{"formula": "Sn2Ge2SeS2Te", "sg": "Pm", "case": "+0.8% uniaxial strain along [001]", "xc": "rev-vdW-DF2", "directionally averaged hole effective mass (harmonic mean) [m_e]": 0.421, "E(ε) − E(0) [meV per atom]": 0.183, "σ_uniaxial (tensile > 0) [GPa]": 0.358}